First-principles data

Formula; Space group; Case; Functional; Remark; Lowest optical phonon at the zone centre (negative if imaginary) [cm⁻¹]
Sn4SSe3; P4/mmm, #123; -; PBEsol; -; -39.98
MoS2; -; 2D form, uniaxial strain of +1% parallel to the shortest primitive vector, no Poisson relaxation; non-SCC DFTB+LJ (tight binding); -; 479.4
YPtBi; F-43m, #216; biaxially strained by -3% in the (111) plane; LDA; -; 126.3
ScGa2Y3N6; C2/m; -; PBEsol; -; 62.11
Cu2O; Pn-3m, #224; biaxially strained by +1.2% in the (111) plane; optB88-vdW; -; 52.06
CaBe2CS; P3m1, #156; biaxially strained by +3.6% in the (0001) plane; PBEsol+D3(BJ); doubtful; 185.3
YAlN2; P3m1, #156; using the InAlN2 cell parameters; PBEsol; -; 145.5
NaTaSeS; P-6m2, #187; -; PET-OMAD-S+D3(BJ) (machine-learned potential); -; 42.74
Pt2Co2GeSi3; Pm, #6; -; SevenNet-0 (machine-learned potential); -; 62.92
GeSiO3; Amm2; -; PET-OMat-S (machine-learned potential); -; -59.78
Zr2Co2PSb; R3m, #160; -; PET-OMat-S (machine-learned potential); -; 124.2
HfNbCN; P4/mmm; +1.5% biaxial strain in the (001) plane; SevenNet-0 (machine-learned potential); -; 83.39